Simulation summary

amorphous Ta2O5 with 4.7 OH per nm², reaction O-H* + Ru(EtCp)2 → O-Ru(EtCp)* + EtCpH (Ru(EtCp)2 = bis(ethylcyclopentadienyl)ruthenium) at a full inhibitor layer of (dimethylamino)trimethylsilane (bound by SiMe3(NMe2) + H* → SiC3H9* + C2H7N; 3.9 per nm²), less one molecule per cell,, 1.27 nm² cell, gas at 10 Pa | transition-state theory on optB88-vdW//r²SCAN+rVV10 (remark: not checked against measurements; one patch of a glass that a learned potential made; the slab has a lower form; with estimated vibrations) | log10 of the reverse rate constant in s⁻¹ at 250 °C 6.7 | Arrhenius desorption energy E<sub>des</sub> of the gaseous product, T = 250 °C 0.81 eV | log10[k<sub>des</sub>(product) (s⁻¹)] at 250 °C 11.8 | log10 of the reactive sticking coefficient at 250 °C -21.3
reaction Ir(EtCp)(chd)* + O* → Ir(EtCp)* + cyclo[CH(O)CHCH2CH2CHCH]* on Ir(211), chd: 1,3-cyclohexadiene | RPBE//rev-vdW-DF2 (remark: this method puts whole depositions too far uphill) | reaction energy relative to isolated adsorbed species, without coadsorbate interactions -0.20 eV
BH<sub>2</sub>* on (CH<sub>3</sub>)<sub>3</sub>CN-precovered Mo(110), 2.9 (CH<sub>3</sub>)<sub>3</sub>CN nm⁻², slab area 1.75 × 10⁻¹⁴ cm² per cell | rev-vdW-DF2 | q<sub>ads</sub> (Bader) -0.74 e | adsorption-induced work function change 0.02 eV | largest harmonic frequency of the adsorbed species 2330 1/cm
wz-Al<sub>0.75</sub>Sc<sub>0.25</sub>N with a cation-site B concentration of 12.5%, zero stress, one Al<sub>30</sub>Sc<sub>12</sub>B<sub>6</sub>N<sub>48</sub> special quasirandom structure (SQS) | GGA-PBEsol | longitudinal wave velocity along the c axis at constant electric displacement 8.98 km s⁻¹
InGaZnO<sub>4</sub> (amorphous, quench rate = 270 K/ps), O atom (neighbours Ga at 1.80 Å (which has 4 O), Ga at 1.86 Å (4 O), In at 2.38 Å (6 O)), quenched, defect-free, sample ID 1, 1 eV broadening applied, energy calibrant: measured ZnO peak | LAK with a full core hole on r²SCAN geometries (remark: such values missed their lab check; a learned potential made the glass) | leading-edge position of the O K-edge XAS at σ<sub>abs</sub> = 0.25 Mb 532.28 eV | O K-edge absorption centroid position in the 528–548 eV window 538.63 eV | O K-edge NEXAFS peak position (1st of 3) 534.6 eV | energy of the 2nd of 3 maxima in the oxygen K-edge X-ray absorption spectrum 539.1 eV | energy of the 3rd of 3 peaks in the O K-edge XAS spectrum 542.5 eV
Si(100)-(2×1), with one F on each dimer atom, C atom (in C5H5N; bonded to H, C and N) of reacted pyridine (inserted into a surface Si-Si bond), coverage 0.85 per nm² | PBEsol ΔSCF on r²SCAN+rVV10 geometries (remark: other products may be lower) | BE(C 1s) relative to E<sub>vac</sub> of the surface prior to adsorption (single-line experimental calibration) 290.95 eV
He–Ni pair (neutral atoms, isolated), lowest state found, E(AB) − E(A) − E(B) | scalar-relativistic ωB97M-V (remark: not checked against measurements) | pair potential V(r) at r = 0.05 Å 11066.9 eV | pair potential V(r) at r = 0.07 Å 6964.2 eV | pair potential V(r) at r = 0.1 Å 4096.9 eV | pair potential V(r) at r = 0.125 Å 2874.9 eV | pair potential V(r) at r = 0.15 Å 2114.9 eV | pair potential V(r) at r = 0.2 Å 1235.2 eV
aqueous-phase deprotonation reaction C<sub>2</sub>H<sub>8</sub>NO⁺ → C<sub>2</sub>H<sub>7</sub>NO + H⁺, ligand, in any protonation state: ethanolamine | DLPNO-CCSD(T)/CBS//B3LYP-D4 plus ωB97M-V/SMD solvation with no outer waters and a literature proton hydration energy (remark: the same calculation in ωB97M-V/SMD missed its lab check; the method's mean absolute error on like measurements is 3.2 log units) | acid dissociation constant (pKa) at 25 °C 9.3
L10 titanium aluminide, r2SCAN-optimized geometry | r²SCAN | a-axis ρ₀λ figure of merit in the constant-mean-free-path approximation 8.44 ×10⁻¹⁶ Ω m² | product of bulk resistivity and electron mean free path for current along c, with constant mean free path 10.7 ×10⁻¹⁶ Ω m² | resistivity scaling figure of merit ρλ (constant-λ approximation, from orientation-averaged σ) 9.07 ×10⁻¹⁶ Ω m²
cubic Sc2O3 (space group Ia-3), B on Sc's site, on the 24d site with 6 O neighbours at a mean 2.12 Å, with the pure elements as reservoirs | HSE (remark: a hybrid suits this metal reservoir poorly; not checked against measurements) | defect formation enthalpy with the Fermi energy at midgap 5.14 eV | lowest-formation-energy charge state at midgap 0.00 e | formation energy E<sub>f</sub> of the defect with charge +4 for a Fermi level at the top of the valence band 1.26 eV | formation energy E<sub>f</sub> of the defect with charge +2 for a Fermi level at the top of the valence band 2.80 eV | formation energy E<sub>f</sub> of the defect with charge 0 for a Fermi level at the top of the valence band 5.14 eV | formation energy E<sub>f</sub> of the defect with charge -2 for a Fermi level at the top of the valence band 15.38 eV
Ta2N (space group P-3m1), randomly placed S atoms on N sites, 3.0 per 100 lattice sites, or 9% of the N sites | GGA-PBEsol | electronic density of states at the Fermi energy, N(E<sub>F</sub>) 0.41 states/(eV atom)
the reaction N2H4* → 2 NH2* on Rh(111) precovered with 1.9 acac per nm², 1.57 nm² cell, acac: acetylacetonate | r²SCAN+rVV10//rev-vdW-DF2 (remark: the same calculation in rev-vdW-DF2 missed its lab check on clean surfaces' barriers; the slab's lower magnetic state isn't used) | activation barrier relative to the adsorbed reactant 0.85 eV | E<sub>a</sub>,rev (from separately adsorbed products) 1.79 eV
gas-phase dissociative electron attachment e⁻ + S(OH)(OiPr) → S(OH) + OiPr⁻ | ωB97M-V//ωB97X-D3(BJ) (remark: not checked against measurements) | thermochemical threshold at 0 K 1.10 eV
amorphous gallium zinc oxide with an atomic Ga:Zn ratio of 5:1, Ga atom (bonded to 5 O at 1.84 to 2.08 Å), quenched structure 2, no defects | LAK on r²SCAN geometries (remark: such values missed their lab check; a learned potential made the glass) | C_Q(⁷¹Ga) -24.3 MHz
a parallel bilayer of MoS2 midway between AbA BcB and AbA CaC stacking, under a vertical pressure of 2 GPa, sites lettered from the bottom, anions in capitals | DFT-LDA (remark: not checked against measurements) | total energy (enthalpy under pressure) referenced to AbA BcB stacking 33.86 meV per unit cell | d<sub>int</sub> (distance between the layers' facing atomic planes) 2.836 Å
vacant O site near the interface of orthorhombic-phase Hf<sub>0.5</sub>Zr<sub>0.5</sub>O<sub>2</sub>(100) on amorphous SiO<sub>2</sub>, z = 1.9 Å into a-SiO<sub>2</sub> (z = 0 at interface 1), bonding neighbors: 2 Si | HISS (remark: one site in one model; a metastable level in HSE06; the defect moves or rebonds away from this site; a nearby site is lower; a lower state of another sort isn't counted; not converged with the cell's size; the same calculation in HSE06 missed its lab check) | thermodynamic transition level (+2/+1) with respect to the valence band maximum of orthorhombic Hf<sub>0.5</sub>Zr<sub>0.5</sub>O<sub>2</sub> 4.20 eV